First-principles data

ZrSe2 in Pca21
functional: MACE-MPA-0 (machine-learned potential)
remark: doubtful: it includes the strain energy of another functional's geometry
relative energy vs. the P21/c polymorph: 37.75 meV per atom

MgSiAs2 in Pna21
functional: PBEsol
V/N: 23.5 A^3/atom